Calculated properties

Li₂TeI₆ (space group R-3) by r²SCAN+D3(BJ) -> mean electron effective mass 1.34 m_e
C₄H₅BrN₂O (space group P-1), (001) plane strained biaxially by -3% by rVV10 (remark: doubtful) -> mean electron effective mass 3.27 m_e